First-principles data

When orthorhombic PbZn2Se3 (No. 71) is calculated with DFT-LDA, the calculated band gap E_g is 0.00 eV. We ran DFT (PBEsol) on orthorhombic GaAlAsSb (No. 25) and found that its Debye temperature derived from elastic moduli is 302.2 K. When a freestanding sheet of PtSe2 is calculated with DFT (PBEsol), the ionisation energy is 5.72 eV. When ZnSiO3 (C2/m) (+1% uniaxial strain along [010]) is calculated with HSE06@PBE, the calculated E_g^dir is 4.553 eV.